O migration by the interstitial mechanism in CoAl in Pm-3m (under 1 bar each of H2O and H2, as if the solution stayed dilute and no compound formed) was studied in r2SCAN + harmonic transition-state theory (remark: not checked against measurements; run without spin, though r2SCAN would give the crystal moments; the barrier differs much at the rougher settings that chose the path), where its log10 of the permeability in atoms/(m s) (100 °C) equals -19.0, its log10 of the permeability in atoms/(m s) (400 °C) equals -1.5 and its log10 of the permeability in atoms/(m s) (800 °C) equals 6.8.
Boron interstitial migration in hexagonal cobalt (Co) in P63/mmc (ferromagnetic, along the fastest direction, in the (001) plane, B2H6 and H2 partial pressures of 1 bar each, assuming a dilute solution and no compound formation) was studied in r2SCAN + harmonic transition-state theory on rescaled RPBE geometries and vibrations (remark: the same calculation in RPBE missed its lab check on diffusivities; this functional tends to overestimate metals' moments), where its log10 of the permeability in atoms/(m s) (100 °C) equals 5.5.
Within r2SCAN + harmonic transition-state theory, oxygen interstitial migration in orthorhombic titanium disilicide (TiSi2) in Fddd (a < b < c, along the fastest direction [100], p(O2) = 1 bar, assuming a dilute solution and no compound formation) (remark: not checked against measurements; reaching this path from the most stable site may cost more; beyond the dilute limit, so only a formal value) is found to have a log10 of the permeability in atoms/(m s) (100 °C) of 24.6, a log10 of the permeability in atoms/(m s) (400 °C) of 21.5 and a log10 of the permeability in atoms/(m s) (800 °C) of 20.2.
I migration by the interstitial mechanism in TiN in Fm-3m (at rest I takes a site of N and pushes that atom out, under 1 bar of I2, as if the solution stayed dilute and no compound formed) was studied in r2SCAN+rVV10 + harmonic transition-state theory on rescaled r2SCAN geometries and vibrations (remark: not checked against measurements; the small cell strains the interstitial, raising its energy; the small cell strains the saddle, raising its energy; a lower path may have been missed), where its log10 of the permeability in atoms/(m s) (100 °C) equals -237.1, its log10 of the permeability in atoms/(m s) (400 °C) equals -123.6 and its log10 of the permeability in atoms/(m s) (800 °C) equals -71.0.
P migration by the interstitial mechanism in Cu in Fm-3m (under 1 bar of P2, as if the solution stayed dilute and no compound formed) was studied in r2SCAN+rVV10 + harmonic transition-state theory on rescaled r2SCAN geometries and vibrations (remark: not checked against measurements), where its log10 of the permeability in atoms/(m s) (100 °C) equals -10.1, its log10 of the permeability in atoms/(m s) (400 °C) equals 2.5 and its log10 of the permeability in atoms/(m s) (800 °C) equals 8.4.
Helium interstitial migration in cubic scandium trialuminide (Al3Sc) in Pm-3m (at 1 bar He, assuming a dilute solution and no compound formation) was studied in RPBE + harmonic transition-state theory on rescaled r2SCAN geometries and vibrations (remark: not checked against measurements), where its log10 of the permeability in atoms/(m s) (100 °C) equals -37.1, its log10 of the permeability in atoms/(m s) (400 °C) equals -13.2 and its log10 of the permeability in atoms/(m s) (800 °C) equals -2.1.
Within RPBE + harmonic transition-state theory on rescaled r2SCAN geometries and vibrations, chlorine interstitial migration in cubic Mo3Al in Pm-3n (at 1 bar Cl2, assuming a dilute solution and no compound formation) (remark: not checked against measurements) is found to have a log10 of the permeability in atoms/(m s) (100 °C) of -74.0, a log10 of the permeability in atoms/(m s) (400 °C) of -33.2 and a log10 of the permeability in atoms/(m s) (800 °C) of -14.3.
Within r2SCAN + harmonic transition-state theory, O migration by the interstitial mechanism in TiAl in P4/mmm (in the fastest direction, nearly isotropic, under 1 bar each of H2O and H2, as if the solution stayed dilute and no compound formed) (remark: not checked against measurements; run without spin, though r2SCAN would give the crystal moments; a lower path may have been missed; reaching this path from the most stable site may cost more; beyond the dilute limit, so only a formal value) is found to have a log10 of the permeability in atoms/(m s) (100 °C) of 21.1, a log10 of the permeability in atoms/(m s) (400 °C) of 21.0 and a log10 of the permeability in atoms/(m s) (800 °C) of 21.1.
Hydrogen interstitial migration in cubic elemental silver (Ag) in Fm-3m (H2 pressure of 1 bar, dilute-solution approximation, neglecting tunneling and compound formation) was studied in r2SCAN + harmonic transition-state theory (remark: this method missed its lab check on activation energies), where its log10 of the permeability in atoms/(m s) (100 °C) equals 7.4, its log10 of the permeability in atoms/(m s) (400 °C) equals 12.8 and its log10 of the permeability in atoms/(m s) (800 °C) equals 15.3.
Cl migration by the interstitial mechanism in Ru2Al3 in I4/mmm (in the fastest direction, within the (001) plane, under 1 bar of Cl2, as if the solution stayed dilute and no compound formed) was studied in r2SCAN + harmonic transition-state theory (remark: not checked against measurements; reaching this path from the most stable site may cost more), where its log10 of the permeability in atoms/(m s) (100 °C) equals -64.1, its log10 of the permeability in atoms/(m s) (400 °C) equals -27.9 and its log10 of the permeability in atoms/(m s) (800 °C) equals -11.0.
Within RPBE + harmonic transition-state theory on rescaled r2SCAN geometries and vibrations, boron interstitial migration in cubic tungsten (W) in Im-3m (in 1 bar B2H6 + 1 bar H2, dilute limit assumed, compound phases excluded) (remark: the same calculation in r2SCAN missed its lab check on diffusivities) is found to have a log10 of the permeability in atoms/(m s) (100 °C) of -20.7, a log10 of the permeability in atoms/(m s) (400 °C) of 0.8 and a log10 of the permeability in atoms/(m s) (800 °C) of 10.9.
Within PBEsol + harmonic transition-state theory on rescaled r2SCAN geometries and vibrations, B migration by the interstitial mechanism in NiAl in Pm-3m (under 1 bar each of B2H6 and H2, as if the solution stayed dilute and no compound formed) (remark: not checked against measurements; one hop wasn't confirmed by a DFT saddle, so a barrier may be higher; a lower path may have been missed) is found to have a log10 of the permeability in atoms/(m s) (100 °C) of -11.1, a log10 of the permeability in atoms/(m s) (400 °C) of 5.8 and a log10 of the permeability in atoms/(m s) (800 °C) of 13.8.
Fluorine interstitial migration in cubic cobalt monosilicide (CoSi) in P213 (at 1 bar F2, assuming a dilute solution and no compound formation) was studied in PBEsol + harmonic transition-state theory on rescaled r2SCAN geometries and vibrations (remark: not checked against measurements), where its log10 of the permeability in atoms/(m s) (100 °C) equals -27.9, its log10 of the permeability in atoms/(m s) (400 °C) equals -7.4 and its log10 of the permeability in atoms/(m s) (800 °C) equals 2.3.
Within RPBE + harmonic transition-state theory on rescaled r2SCAN geometries and vibrations, hydrogen interstitial migration in tetragonal dititanium nitride (Ti2N) in P42/mnm (without tunneling correction, parallel to [001] (fastest direction), H2 pressure of 1 bar, dilute-solution approximation, ignoring compound precipitation) (remark: not checked against measurements; rough, as the barrier is comparable to kT) is found to have a log10 of the permeability in atoms/(m s) (800 °C) of 20.0.
Sulfur interstitial migration in cubic palladium (Pd) in Fm-3m (at 1 bar S2, assuming a dilute solution and no compound formation) was studied in RPBE + harmonic transition-state theory on rescaled r2SCAN geometries and vibrations (remark: not checked against measurements; run without spin, though r2SCAN would give the crystal moments), where its log10 of the permeability in atoms/(m s) (100 °C) equals 5.7, its log10 of the permeability in atoms/(m s) (400 °C) equals 10.9 and its log10 of the permeability in atoms/(m s) (800 °C) equals 13.4.
Oxygen interstitial migration in tetragonal titanium trialuminide (TiAl3) in I4/mmm (along the fastest axis, almost isotropic, H2O and H2 partial pressures of 1 bar each, dilute-solution approximation, compound formation neglected) was studied in r2SCAN + harmonic transition-state theory (remark: not checked against measurements), where its log10 of the permeability in atoms/(m s) (100 °C) equals 15.5.
N migration by the interstitial mechanism in Ir in Fm-3m (under 1 bar each of NH3 and H2, as if the solution stayed dilute and no compound formed) was studied in PBEsol + harmonic transition-state theory on rescaled r2SCAN geometries and vibrations (remark: the same calculation in r2SCAN missed its lab check on diffusivities), where its log10 of the permeability in atoms/(m s) (100 °C) equals -56.3, its log10 of the permeability in atoms/(m s) (400 °C) equals -20.6 and its log10 of the permeability in atoms/(m s) (800 °C) equals -3.8.
Within r2SCAN+rVV10 + harmonic transition-state theory on rescaled r2SCAN geometries and vibrations, fluorine interstitial migration in hexagonal tantalum mononitride (TaN) in P-6m2 (parallel to [001], where diffusion is fastest, HF and H2 partial pressures of 1 bar each, dilute-solution approximation, ignoring compound formation) (remark: not checked against measurements; a lower path may have been missed) is found to have a log10 of the permeability in atoms/(m s) (100 °C) of -82.4, a log10 of the permeability in atoms/(m s) (400 °C) of -37.9 and a log10 of the permeability in atoms/(m s) (800 °C) of -17.2.
Within r2SCAN + harmonic transition-state theory, hydrogen interstitial migration in tetragonal ruthenium oxide (RuO2) in P42/mnm (without tunneling correction, parallel to [001] (fastest direction), H2 pressure of 1 bar, dilute-solution approximation, ignoring compound precipitation) (remark: not checked against measurements; run without spin, though r2SCAN would give the crystal moments; beyond the dilute limit, so only a formal value) is found to have a log10 of the permeability in atoms/(m s) (100 °C) of 10.7.
Fluorine interstitial migration in cubic molybdenum (Mo) in Im-3m (at 1 bar F2, assuming a dilute solution and no compound formation) was studied in r2SCAN + harmonic transition-state theory (remark: not checked against measurements), where its log10 of the permeability in atoms/(m s) (100 °C) equals -4.5, its log10 of the permeability in atoms/(m s) (400 °C) equals 5.5 and its log10 of the permeability in atoms/(m s) (800 °C) equals 10.1.
Br migration by the interstitial mechanism in Ru in P63/mmc (in the fastest direction, within the (001) plane, under 1 bar each of HBr and H2, as if the solution stayed dilute and no compound formed) was studied in r2SCAN + harmonic transition-state theory (remark: not checked against measurements; the small cell strains the interstitial, raising its energy; the small cell strains the saddle, raising its energy), where its log10 of the permeability in atoms/(m s) (100 °C) equals -127.8, its log10 of the permeability in atoms/(m s) (400 °C) equals -63.4 and its log10 of the permeability in atoms/(m s) (800 °C) equals -33.5.
Within r2SCAN + harmonic transition-state theory, F migration by the interstitial mechanism in ScAl in Pm-3m (under 1 bar each of HF and H2, as if the solution stayed dilute and no compound formed) (remark: not checked against measurements; beyond the dilute limit, so only a formal value) is found to have a log10 of the permeability in atoms/(m s) (100 °C) of 8.5 and a log10 of the permeability in atoms/(m s) (400 °C) of 12.8.
Within r2SCAN + harmonic transition-state theory, nitrogen interstitial migration in tetragonal copper dialuminide (CuAl2) in I4/mcm (parallel to [001], where diffusion is fastest, NH3 and H2 partial pressures of 1 bar each, dilute-solution approximation, ignoring compound formation) (remark: not checked against measurements; beyond the dilute limit, so only a formal value) is found to have a log10 of the permeability in atoms/(m s) (100 °C) of 10.6, a log10 of the permeability in atoms/(m s) (400 °C) of 16.5 and a log10 of the permeability in atoms/(m s) (800 °C) of 19.4.
Sulfur interstitial migration in cubic ruthenium monosilicide (RuSi) in Pm-3m (at 1 bar S2, assuming a dilute solution and no compound formation) was studied in r2SCAN+rVV10 + harmonic transition-state theory on rescaled r2SCAN geometries and vibrations (remark: not checked against measurements; the small cell strains the interstitial, raising its energy; the small cell strains the saddle, raising its energy), where its log10 of the permeability in atoms/(m s) (100 °C) equals -79.0, its log10 of the permeability in atoms/(m s) (400 °C) equals -36.0 and its log10 of the permeability in atoms/(m s) (800 °C) equals -16.0.
Hydrogen interstitial migration in orthorhombic dimolybdenum carbide (Mo2C) in Pbcn (without tunneling correction, parallel to [001] (fastest direction), H2 pressure of 1 bar, dilute-solution approximation, ignoring compound precipitation) was studied in r2SCAN + harmonic transition-state theory (remark: not checked against measurements), where its log10 of the permeability in atoms/(m s) (100 °C) equals 8.5, its log10 of the permeability in atoms/(m s) (400 °C) equals 13.2 and its log10 of the permeability in atoms/(m s) (800 °C) equals 15.4.
Within RPBE + harmonic transition-state theory on rescaled r2SCAN geometries and vibrations, carbon interstitial migration in cubic tantalum metal (Ta) in Im-3m (in 1 bar CH4 + 1 bar H2, dilute limit assumed, compound phases excluded) (remark: the same calculation in r2SCAN missed its lab check on diffusivities; beyond the dilute limit, so only a formal value) is found to have a log10 of the permeability in atoms/(m s) (100 °C) of 8.0, a log10 of the permeability in atoms/(m s) (400 °C) of 16.8 and a log10 of the permeability in atoms/(m s) (800 °C) of 21.1.
N migration by the interstitial mechanism in Ni3Si in Pm-3m (under 1 bar of N2, as if the solution stayed dilute and no compound formed) was studied in r2SCAN+rVV10 + harmonic transition-state theory on rescaled r2SCAN geometries and vibrations (remark: not checked against measurements; reaching this path from the most stable site may cost more), where its log10 of the permeability in atoms/(m s) (100 °C) equals -24.0, its log10 of the permeability in atoms/(m s) (400 °C) equals -5.2 and its log10 of the permeability in atoms/(m s) (800 °C) equals 3.5.
Oxygen interstitial migration in cubic platinum dialuminide (PtAl2) in Fm-3m (at 1 bar O2, assuming a dilute solution and no compound formation) was studied in r2SCAN+rVV10 + harmonic transition-state theory on rescaled r2SCAN geometries and vibrations (remark: not checked against measurements; a lower, broken-up form of the interstitial isn't counted; beyond the dilute limit, so only a formal value), where its log10 of the permeability in atoms/(m s) (100 °C) equals 38.5, its log10 of the permeability in atoms/(m s) (400 °C) equals 29.4 and its log10 of the permeability in atoms/(m s) (800 °C) equals 25.2.